Crystal; Space group; Case; Theory; Remark; Result
cubic Cs3Bi; Fm-3m, cubic; -; r²SCAN; -; volume 51.4 Å³/atom
RuIrCuAg; P4mm; -; SevenNet-l3i5 (machine-learned potential); without LO-TO splitting; highest zone-center phonon 241 cm-1
Si2GeSn; P3m1; +3% uniaxial strain along [11-20]; LDA; -; calculated band gap 0.00 eV
CuAu-ordered Al0.5Ga0.5As; -; uniaxial strain ε = -0.5% along [100]; GW (G₀W₀@PBE); -; calculated smallest direct gap 1.936 eV
FePd; Pm-3m; -; EAM (force field); not the ground state; bulk modulus 170 GPa
Sn2GeGa5; P3m1; -; PBEsol; -; formation energy 0.12 eV/atom
tetragonal ordered InAs0.5P0.5; P-4m2, tetragonal; (001)-plane biaxial strain: -2.4%; PET-OMAD-S (machine-learned potential); -; volume 26.2 Å³/atom
tetragonal Mn2PtPd5; P4/mmm, tetragonal; -; PBEsol; -; "density of states within about 0.2 eV of the Fermi level 1.013 states/eV per atom; spin polarisation near the Fermi level 1.81 %; largest spin moment on one atom 3.826 μB"